Calculated properties

crystal & space group & method & R(450 nm) [%] & R(550 nm) [%] & R(633 nm) [%] & R(650 nm) [%] \\
\hline
Y2RuAg & Fm-3m & DFT-r2SCAN & 47 & 51 & 56 & 57 \\